First-principles data

rev-vdW-DF2 predicts that MoO₂I₂ adsorbed on the Mo(321) surface precovered with 5.4 × 10^14 I atoms/cm² (1.11 nm² surface supercell) (remark: the layer rearranges into a higher form than its reference, and a lower one may exist) has a nearest-neighbour distance from adsorbate Mo to surface Mo of 2.56 angstrom, a minimum adsorbate–surface I–Mo distance of 2.79 angstrom, a minimum adsorbate–surface O–Mo distance of 2.04 angstrom, a longest Mo-I bond length in the adsorbate of 2.79 angstrom and a longest Mo-O bond length in the adsorbate of 2.14 angstrom.
rev-vdW-DF2 predicts that a MoF adsorbate on Si-terminated Mo₃Si(110) bearing 5.9 F atoms nm⁻² (1.35 nm² surface supercell) (remark: the layer rearranges into a higher form than its reference, and a lower one may exist) has a nearest-neighbour distance from adsorbate Mo to surface Mo of 2.46 angstrom, a minimum adsorbate–surface Mo–Si distance of 2.55 angstrom and a Mo–F bond length in the adsorbate of 1.88 angstrom.